First-principles data

At the r2SCAN level, PbY₄Ge₇ (space group Cm) shows an average distance between Ge and its 2 nearest neighbours of 2.717 angstrom and an average distance between Pb and its 2 nearest neighbours of 2.728 angstrom.